Computed values

PBEsol predicts that the (11-20) surface of Ti4InSiC2 (space group P-6m2) (7.7 Å film) has a work function of 3.42 eV. PBEsol predicts that a (001) slab of CrLaS$_{3}$ (space group Pnma) (thickness t = 19.4 Å) has a work function of 4.49 eV. HISS predicts that a (100) slab of Co$_{2}$Ni$_{8}$Pt (space group C2/m) (thickness t = 12.3 Å) (remark: doubtful: the run may have ended in a false, metastable or unconverged electronic or spin state) has a work function of 3.89 eV. TASK gives a (001) slab of SrSi2-type barium silicide (thickness t = 11.7 Å) a work function of 2.62 eV. LDA gives an atomically thin sheet of Nb$_{2}$Te (space group P4/nmm) (2 layers thick) a work function of 4.06 eV. HISS+SOC predicts that an isolated sheet of ReWS3Se (space group Cm) (1-layer slab) (remark: doubtful) has a work function of 4.28 eV. PBEsol predicts that a (110) slab of Co$_{2}$Ir$_{3}$W (space group C2/m) (thickness t = 7.6 Å) has a work function of 4.92 eV. EV93 gives a (10$\bar{1}$0) slab of Ir$_{3}$Sc$_{2}$Zn (space group P$\bar{3}$m1) (thickness t = 11.5 Å) a work function of 3.30 eV. PBEsol gives a (100) slab of HfRu$_{2}$Si$_{2}$ (space group I4/mmm) (thickness t = 4.0 Å) a work function of 4.82 eV. SOGGA gives a (001) film of VMo (about 12 Å thick ({100} on the underlying cubic axes), with Re for the outermost Mo) a work function of 4.30 eV. rev-vdW-DF2 predicts that a sheet of NbTe2 (space group P63/mmc) (2 layers) (remark: doubtful) has a work function of 5.39 eV. PBEsol predicts that a (11$\bar{2}$0) slab of Al$_{2}$Si$_{2}$Yb (space group P$\bar{3}$m1) (thickness t = 12.4 Å) has a work function of 3.91 eV.